Calculated properties

We ran r²SCAN on Ce2 Cr1 N3 (Immm) and found that its largest site-resolved magnetic moment is 2.08 μ_B, its μ$_{0M}$ is 0.00 T, its absolute value of the spin polarization at E$_F$ is 0.00 % and its ferromagnetic stabilization energy relative to the lowest competing magnetic order is -222 meV per magnetic atom.
When Al2 Fe1 Si2 (C2/m) is calculated with r²SCAN, the largest site-resolved magnetic moment is 0.93 μ_B, the μ$_{0M}$ is 0.00 T, the absolute value of the spin polarization at E$_F$ is 0.00 % and the ferromagnetic stabilization energy relative to the lowest competing magnetic order is -11 meV per magnetic atom.
When Mo1 N2 Ni1 (P6$_3$/mmc) is calculated with r²SCAN, the largest site-resolved magnetic moment is 1.37 μ_B, the μ$_{0M}$ is 0.00 T, the absolute value of the spin polarization at E$_F$ is 0.00 % and the ferromagnetic stabilization energy relative to the lowest competing magnetic order is -113.7 meV per magnetic atom.
We ran r²SCAN on Mn6 Pd1 Ta1 (Amm2) and found that its largest site-resolved magnetic moment is 3.88 μ_B, its μ$_{0M}$ is 0.52 T, its absolute value of the spin polarization at E$_F$ is 10 % and its ferromagnetic stabilization energy relative to the lowest competing magnetic order is -61 meV per magnetic atom.
We ran r²SCAN on As7 Ca2 Mn1 Zn1 Zr4 (R3m) and found that its largest site-resolved magnetic moment is 3.89 μ_B, its μ$_{0M}$ is 0.00 T, its absolute value of the spin polarization at E$_F$ is 0.00 % and its ferromagnetic stabilization energy relative to the lowest competing magnetic order is -166 meV per magnetic atom.
We ran r²SCAN+U on Cu1 Fe1 Hf2 O6 (P$\bar{1}$) and found that its largest site-resolved magnetic moment is 3.97 μ_B, its μ$_{0M}$ is 0.00 T and its ferromagnetic stabilization energy relative to the lowest competing magnetic order is -23 meV per magnetic atom.
When Ni1 O3 Zn2 (P$\bar{3}$m1) is calculated with r²SCAN+U, the largest site-resolved magnetic moment is 1.69 μ_B, the μ$_{0M}$ is 0.00 T and the ferromagnetic stabilization energy relative to the lowest competing magnetic order is -1 meV per magnetic atom.
We ran r²SCAN on Co2 Ge5 Mn3 (P6/mmm) and found that its largest site-resolved magnetic moment is 2.38 μ_B, its μ$_{0M}$ is 0.18 T, its absolute value of the spin polarization at E$_F$ is 3 % and its ferromagnetic stabilization energy relative to the lowest competing magnetic order is -12 meV per magnetic atom.
When Mo1 N5 Ti3 (P2$_1$/m) is calculated with r²SCAN, the largest site-resolved magnetic moment is 0.38 μ_B, the μ$_{0M}$ is 0.00 T, the absolute value of the spin polarization at E$_F$ is 0.00 % and the ferromagnetic stabilization energy relative to the lowest competing magnetic order is -136 meV per magnetic atom.
We ran r²SCAN+U+rVV10 on Al1 Cl4 O2 W1 (C2/m) and found that its largest site-resolved magnetic moment is 0.37 μ_B, its μ$_{0M}$ is 0.00 T and its ferromagnetic stabilization energy relative to the lowest competing magnetic order is -70 meV per magnetic atom.
We ran r²SCAN on Au2RuO5 (Imma) and found that its largest site-resolved magnetic moment is 0.58 μ_B, its μ$_{0M}$ is 0.00 T and its ferromagnetic stabilization energy relative to the lowest competing magnetic order is -55 meV per magnetic atom.
We ran r²SCAN+rVV10 on As1 Co1 F1 Mn1 (P4/nmm) and found that its largest site-resolved magnetic moment is 4.20 μ_B, its μ$_{0M}$ is 0.00 T, its absolute value of the spin polarization at E$_F$ is 0.00 % and its ferromagnetic stabilization energy relative to the lowest competing magnetic order is -11 meV per magnetic atom.
We ran r²SCAN+rVV10 on Co1 In1 Ir1 S4 (P4$_1$22) and found that its largest site-resolved magnetic moment is 2.42 μ_B, its μ$_{0M}$ is 0.00 T and its ferromagnetic stabilization energy relative to the lowest competing magnetic order is -19 meV per magnetic atom.
When Co1 Tc1 Th1 (Imma) is calculated with r²SCAN, the largest site-resolved magnetic moment is 1.48 μ_B, the μ$_{0M}$ is 0.00 T, the absolute value of the spin polarization at E$_F$ is 0.00 % and the ferromagnetic stabilization energy relative to the lowest competing magnetic order is -41 meV per magnetic atom.
We ran r²SCAN+U on Fe5 Ga2 O10 (C2) and found that its largest site-resolved magnetic moment is 3.95 μ_B, its μ$_{0M}$ is 0.89 T and its ferromagnetic stabilization energy relative to the lowest competing magnetic order is -133.4 meV per magnetic atom.
When Ag2 F6 Rh1 (P4$_2$/mnm) is calculated with r²SCAN, the largest site-resolved magnetic moment is 0.37 μ_B, the μ$_{0M}$ is 0.09 T and the ferromagnetic stabilization energy relative to the lowest competing magnetic order is 16 meV per magnetic atom.
When Fe(CH$_6$N$_3$)$_2$(SO$_4$)$_2$F (C2/c) is calculated with r²SCAN+rVV10, the largest site-resolved magnetic moment is 3.94 μ_B, the μ$_{0M}$ is 0.00 T and the ferromagnetic stabilization energy relative to the lowest competing magnetic order is -53 meV per magnetic atom.
We ran r²SCANh on Ba1 Co2 O3 (Fdd2) and found that its largest site-resolved magnetic moment is 2.43 μ_B, its μ$_{0M}$ is 0.00 T and its ferromagnetic stabilization energy relative to the lowest competing magnetic order is -32 meV per magnetic atom.
We ran r²SCAN+U on GeV2O5 (Fddd) and found that its largest site-resolved magnetic moment is 1.49 μ_B, its μ$_{0M}$ is 0.00 T and its ferromagnetic stabilization energy relative to the lowest competing magnetic order is -73 meV per magnetic atom.
We ran r²SCAN on LiV2Mn6Ru16Al6Si (Fm-3m) and found that its largest site-resolved magnetic moment is 2.91 μ_B, its μ$_{0M}$ is 0.00 T, its absolute value of the spin polarization at E$_F$ is 0.00 % and its ferromagnetic stabilization energy relative to the lowest competing magnetic order is -77 meV per magnetic atom.
We ran r²SCAN+U on AuCrF3 (Cm) and found that its largest site-resolved magnetic moment is 2.53 μ_B, its μ$_{0M}$ is 0.00 T, its absolute value of the spin polarization at E$_F$ is 0.00 % and its ferromagnetic stabilization energy relative to the lowest competing magnetic order is -56 meV per magnetic atom.
We ran r²SCAN+U on La7 Mo7 O30 (R$\bar{3}$) (remark: the magnetic order is undecided) and found that its largest site-resolved magnetic moment is 1.67 μ_B, its μ$_{0M}$ is 0.06 T and its ferromagnetic stabilization energy relative to the lowest competing magnetic order is 0.0 meV per magnetic atom.
When Mo5 Na3 O24 Ru3 (P1) is calculated with r²SCAN+U, the largest site-resolved magnetic moment is 1.19 μ_B, the μ$_{0M}$ is 0.00 T and the ferromagnetic stabilization energy relative to the lowest competing magnetic order is -132.5 meV per magnetic atom.
We ran r²SCAN on B1 Sc3 Sn4 (C2) (remark: the magnetic order is undecided) and found that its largest site-resolved magnetic moment is 0.06 μ_B, its μ$_{0M}$ is 0.00 T, its absolute value of the spin polarization at E$_F$ is 4 % and its ferromagnetic stabilization energy relative to the lowest competing magnetic order is 1 meV per magnetic atom.